First-principles data

An O atom (bonded to 1 In and 2 Ga; 3.16 Å from the defect) at interstitial H (charge +1; as a hydroxyl; nearest metals In at 2.3 Å, In at 2.6 Å, In at 2.7 Å, In at 2.7 Å and Ga at 3.0 Å) in amorphous oxide of In and Ga in the atomic ratio 2:1 was studied in r2SCAN (remark: not checked against measurements; a learned potential made the glass; without the cell's charged background, about 0.2 eV higher per unit of positive charge; with the core hole its sign may differ), where its initial-state O 1s binding-energy shift (relative to its element's mean in the defect-free film) equals 0.12 eV and its initial-state O 1s binding-energy shift (relative to the same atom without the defect) equals 0.01 eV. An O atom (bonded to 4 Zn; 2.56 Å from the defect) at an O vacancy holding two H (charge 0; as two H on metals; the missing O was bonded to 1 In and 3 Zn; nearest metals In at 2.0 Å, Zn at 2.1 Å, Zn at 2.1 Å, Zn at 2.3 Å and In at 3.3 Å) in amorphous In-Zn oxide (In:Zn = 1:3) was studied in r2SCAN (remark: not checked against measurements; a learned potential made the glass; with the core hole its sign may differ), where its initial-state O 1s binding-energy shift (relative to its element's mean in the defect-free film) equals 0.06 eV and its initial-state O 1s binding-energy shift (relative to the same atom without the defect) equals -0.03 eV.